First-principles data

1. BN in P6<sub>3</sub>mc, I<sub>2</sub> stacking fault on (0001), periodic images 50 Å apart: HSE06 on r²SCAN geometries calculated bandgap of the fault-free crystal 6.521 eV
2. monolayer H-MoTe2 on a polar monolayer of CuInP2S6, √3×√3 on 1×1 cells, rotated by 30°, the polar layer strained to fit, the polar layer's dipole towards H-MoTe2, which lies on its side with the Cu: rev-vdW-DF2 with spin-orbit coupling (remark: not checked against measurements) valence band offset (H-MoTe2's edge minus the polar layer's) 0.950 eV, valence band edge of H-MoTe2 relative to the vacuum below the polar layer -5.535 eV, conduction band offset (H-MoTe2's edge minus the polar layer's) 0.187 eV, conduction band edge of H-MoTe2 relative to the vacuum below the polar layer -4.519 eV
3. hydroxylated α-Al2O3(0001), with 15.3 bridging OH per nm², S atom (in CH3O3S, which has no bond to the surface; bonded to 3 O and C; accepting an H bond from O) of reacted MeSO3H (split into CH3O3S (with no bond to the surface) and H (on O)), coverage 0.73 per nm²: r²SCAN ΔSCF on r²SCAN+rVV10 geometries (remark: its lab check passed, but had no case like this; other products may be lower) S 2p3/2 BE (vs. E<sub>vac</sub> of the adsorbate-free surface, one-point calibration to experiment) 172.37 eV
4. SiH<sub>3</sub>OCH(CH<sub>2</sub>N(CH<sub>3</sub>)<sub>2</sub>)(CH<sub>3</sub>)* → dmap* + SiH<sub>3</sub>* on Ni(111), dmap: 1-dimethylamino-2-propoxide: optB88-vdW//rev-vdW-DF2 (remark: the same calculation in rev-vdW-DF2 missed its lab check; the path may rise further; it probably has a faster way to split; only an estimate, as no saddle converged; further bonds break past the saddle) E<sub>a</sub> from the adsorbed reactant 0.16 eV, E<sub>a</sub>,app (from the gas-phase reactant) -0.77 eV
5. bixbyite In2O3 in Ia-3, interstitial N, charge +1, spin 1, about C1 symmetry, nucleus: O with 1 N at 1.25 Å and 2 In at 2.19 to 2.36 Å, part of the defect, 1.25 Å from the atom with the most spin: DD-PBE0 on HSE06 geometries ¹⁷O isotropic hyperfine coupling constant -27.2 MHz, ¹⁷O dipolar hyperfine coupling T (A∥ = a<sub>iso</sub> + 2T) 28.9 MHz, ¹⁷O C<sub>Q</sub> -7.04 MHz, net unpaired spin inside the atomic Voronoi polyhedron 0.619 electrons
6. abstraction Al(CH<sub>3</sub>)<sub>2</sub>Cl(g) + H(g) → Al(CH<sub>2</sub>)(CH<sub>3</sub>)Cl(g) + H<sub>2</sub>(g): ωB97X-D3(BJ) partial atomic charge (Hirshfeld) on Al in product 1 0.55 e, H–H bond distance (new bond, second product) 0.76 Å, Mayer bond index for the second product's new H-H bond 1.00
7. breaking of the Ge–H bond in GeH<sub>3</sub>-H by aqueous OH⁻, plus 3 explicit H2O, etchant conc. 1 M, proceeding associatively: ωB97M-V/C-PCM//B3LYP-D4 (remark: this method missed its lab check; rough, as its top isn't a saddle; ωB97M-V's barriers for Ge and SiGe are far above those from measured etch rates) effective activation Gibbs energy at 25 °C (maximum rise above the lowest preceding minimum, reactants included) 116.2 kJ/mol, log10(k<sub>Eyring</sub>/s⁻¹) per bond at 25 °C with 1 mol/L etchant -7.6
8. oxygen vacancy near the a-ZrO<sub>2</sub>/a-Al<sub>2</sub>O<sub>3</sub> interface, interface 2, depth 1.7 Å into a-ZrO<sub>2</sub>, CN(Al) = 1, CN(Zr) = 2: TASK (remark: one site in one model; a nearby site is lower; a lower state of another sort isn't counted; includes a wider rearrangement of the stack; the carrier is trapped on other atoms nearby; not converged with the cell's size; a lower structure may be missing; the same calculation in HSE06 missed its lab check) effective correlation energy U_eff at charge state +1 0.89 eV
9. bare Ru(0001), ordered monolayer of the thiol C12H26S (R-SH → RS* + ½ H2, R = dodecyl), 5.29 molecules per nm², 1 per cell: r²SCAN+rVV10 on rev-vdW-DF2 geometries (remark: not checked against measurements) energy of reaction per attached molecule starting from the unfunctionalised substrate and the gas (negative if downhill) -3.21 eV, substrate workfunction (WF) before SAM deposition 5.16 eV
10. low quartz (SiO<sub>2</sub>), complex of interstitial H and Sn on the Si site, charge +1, atom: Sn with 4 O at 1.89 to 2.09 Å, part of the defect: r²SCAN ΔSCF (remark: such values missed their lab check, which had only other elements) ΔE<sub>B</sub>(Sn 3d) relative to Sn_Si (q = 0) 1.61 eV, initial-state term of ΔE<sub>B</sub>(Sn 3d) (reference: Sn on the Si site, defect charge 0) 1.68 eV, final-state contribution to the Sn 3d core-level shift relative to Sn on the Si site in charge state 0 -0.07 eV
11. gas-phase dissociative ionization e⁻ + ZrCl2(OMe)2 → ZrCl(OMe)2 + Cl⁺ + 2 e⁻: B2GP-PLYP-D3(BJ)//ωB97X-D3(BJ) (remark: not checked against measurements) thermochemical threshold at 0 K 18.01 eV
12. Al/o-ZrO<sub>2</sub>/Al stack in short circuit ((001)-oriented Pca2_1 film, (111)-oriented metal), monodomain ferroelectric 8 cation layers thick, fcc Al strained to be commensurate with it, sharp interfaces, zero of polarization at cubic fluorite: PBEsol in Quantum ESPRESSO on r²SCAN+rVV10 geometries (remark: the same calculation in HSE06 missed its lab check; the electrode is strained by up to 6.5%) φ<sub>Bn</sub> at the interface where P points from the electrode into the film 1.16 eV, Φ<sub>n</sub> (P pointing toward the interface) 1.23 eV, depth of the valence-band maximum below the electrode Fermi level (P away from the interface) 2.66 eV, hole injection barrier at the electrode to which the polarization points 2.59 eV
13. the gas-phase dissociative electron attachment e⁻ + RuEt(CO)2 → Ru(CO)2⁻ + C2H5: B2GP-PLYP-D3(BJ)//ωB97X-D3(BJ) (remark: not checked against measurements) thermochemical threshold at 0 K 1.01 eV
14. interstitial H in the Mo(110) subsurface, weakest-bound of 8 H_ads per cell (14.3 nm⁻²) taken to its lowest-energy site with depth between 2.15 and 4.3 Å, the rest remaining H_ads: rev-vdW-DF2 lowest of the three H normal-mode frequencies in a rigid host 1034 1/cm, second lowest of the three H normal-mode frequencies in a rigid host 1483 1/cm, ν<sub>max</sub>(H) (highest of 3 modes, fixed host) 1507 1/cm
15. anatase (TiO<sub>2</sub>), Fe on the Ti site, charge +1, spin 3/2, about D2d symmetry, nucleus: O with 3 Ti at 1.88 to 1.99 Å, 4.21 Å from the atom with the most spin, mean of 4 alike: DD-PBE0 on HSE06 geometries (remark: a lower, rearranged state exists) ¹⁷O isotropic hyperfine coupling constant 0.18 MHz, ¹⁷O dipolar hyperfine coupling T (A∥ = a<sub>iso</sub> + 2T) 0.27 MHz, ¹⁷O C<sub>Q</sub> -1.49 MHz, net unpaired spin inside the atomic Voronoi polyhedron -0.005 electrons
16. initially bare Ag(100), after adsorbing 6.0 Cl per nm², 1.33 nm² cell: r²SCAN+rVV10 number of back bonds broken in the simulation cell 0.0
17. isolated Mn⁰–As⁰ atom pair, lowest electronic state found, classical scattering, repulsive part of the potential, vs. center-of-mass energy: scalar-relativistic CCSD(T) (remark: not checked against measurements; less sure, as one determinant describes the pair poorly) elastic momentum-transfer cross section Q<sub>m</sub> at 100 eV 3.76 Å², elastic momentum-transfer cross section Q<sub>m</sub> at 300 eV 2.32 Å², elastic momentum-transfer cross section Q<sub>m</sub> at 1000 eV 1.19 Å²
18. the gas-phase ion-pair formation e⁻ + tBuSH → StBu⁺ (rearranged) + H⁻ + e⁻, parent molecule: tert-butanethiol: r²SCAN-D4//ωB97X-D3(BJ) (remark: not checked against measurements) thermochemical threshold at 0 K 9.18 eV
19. tetragonal (P42/nmc) ZrO<sub>2</sub> co-doped with 6.25 at.% La and 6.25 at.% Ta (cation basis), fully relaxed, single Zr<sub>28</sub>La<sub>2</sub>Ta<sub>2</sub>O<sub>64</sub> SQS: r2SCAN (remark: not checked against measurements) mean high-frequency relative permittivity 5.04
20. clean Au(111), ordered monolayer of the thiol C11H25NS (R-SH → RS* + ½ H2, R = 11-aminoundecyl), packing density 3.92 molecules/nm², 2 per supercell: rev-vdW-DF2 (remark: this kind of calculation missed its lab check; without the metal adatoms that real thiolates bind; such tilts were far too large; without the herringbone reconstruction) average inclination of the tails to the substrate normal 46 deg
21. reaction Si2H6* → 2 SiH3* on Si-terminated C54-TiSi2(111): r²SCAN+rVV10//rev-vdW-DF2 (remark: the same calculation in rev-vdW-DF2 missed its lab check; no saddle, as the path falls straight to the products) barrier along the proposed path, relative to the adsorbed reactant 0.32 eV, E<sub>a</sub>,app along the proposed path (gas-phase reactant as reference) -0.29 eV
22. amorphous 1:1:2 indium-gallium-zinc oxide, O atom (bonded to 1 Ga and 3 Zn; 3.96 Å from the defect) at interstitial H (charge +1; as a hydroxyl; nearest metals Ga at 2.3 Å, Zn at 2.4 Å, Zn at 2.5 Å, Zn at 2.6 Å and In at 3.1 Å): HSE06 on r²SCAN geometries (remark: such values missed their lab check; a learned potential made the glass) nuclear quadrupole coupling constant C_Q of ¹⁷O 1.17 MHz
23. clean Cu(111), reaction SiH2I2 → SiHI2* + H*, 0.88 nm² of surface per supercell: RPBE//r²SCAN+rVV10 (remark: r2SCAN+rVV10 missed its lab check on barriers; the adsorbed molecule has a nearly broken bond) activation barrier relative to the adsorbed state 1.04 eV
24. amorphous form of InGaZnO<sub>4</sub>, O atom (neighbours Ga at 1.85 Å (which has 4 O), Ga at 1.96 Å (5 O), In at 2.16 Å (5 O)), pristine, quenched model 1, 1 eV broadening, energies calibrated against the measured ZnO peak: r²SCAN with half a core hole (remark: not checked against measurements; a learned potential made the glass) O K-edge absorption intensity at the top of peak 1 of 2 (as a cross section) 1.26 Mb, σ<sub>peak</sub> (O K-edge, 2nd of 2 peaks) 0.52 Mb